Computed values

Sc2OsNi in No. 123 by DFT (LDA) -> average electron speed at the Fermi level 4.676 10⁵ m/s
TaAl in No. 221 by DFT (LDA) (remark: doubtful) -> average electron speed at the Fermi level 4.729 10⁵ m/s
ZrPo in No. 194, under uniaxial strain of +1.5% in the [1-100] direction by MS1 (remark: doubtful) -> average electron speed at the Fermi level 3.741 10⁵ m/s
V2C (vanadium hemicarbide) in No. 164 by DFT (r2SCAN) (remark: doubtful) -> average electron speed at the Fermi level 2.222 10⁵ m/s
VHg in P21/m by DFT (LDA) -> average electron speed at the Fermi level 2.710 10⁵ m/s
NiAs-type scandium monotelluride by vdW-DF3-opt1 (remark: doubtful) -> average electron speed at the Fermi level 3.036 10⁵ m/s
V2MoNi in P4/mmm, at 3 GPa by DFT (r2SCAN) (remark: doubtful) -> average electron speed at the Fermi level 2.444 10⁵ m/s
WIrNi2 in No. 139 by DFT-PBEsol -> average electron speed at the Fermi level 3.249 10⁵ m/s, arithmetic mean of the Voigt and Reuss shear moduli 124.6 GPa, E_VRH 328.6 GPa, elastic stiffness constant C11 441.3 GPa, elastic stiffness constant C12 274.9 GPa, elastic stiffness constant C13 233.0 GPa
FeAu in No. 221 by DFT-PBEsol (remark: not the ground state; doubtful) -> average electron speed at the Fermi level 2.680 10⁵ m/s
LiPt3 in No. 221 by DFT (r2SCAN) (remark: doubtful) -> average electron speed at the Fermi level 5.245 10⁵ m/s
In2Se (diindium selenide) in No. 164 by WC (remark: doubtful) -> average electron speed at the Fermi level 7.834 10⁵ m/s
Nb3Al in P4/mmm, +1.5% shear strain between [110] and [001] by DFT (r2SCAN) (remark: doubtful) -> average electron speed at the Fermi level 3.490 10⁵ m/s